DFT results

compound; space group; case; theory; remark; calculated smallest direct gap [eV]; expt.
cadmium selenide; P3_221; -; PBE+D3(BJ); -; 0.660; CdSe (wurtzite, P63mc): band gap = 1.73 eV
TaSbO5; I4mm; -; GLLB-SC; -; 4.029; -
In8N7As; R3; -; HSE06@PBE; doubtful: the step to a band edge, which was taken from another method's bands, may not hold here; 0.262; -
Sr2BiTaO6; I4/m; on the lattice of Sr2BiVO6; GGA-PBE; -; 2.611; -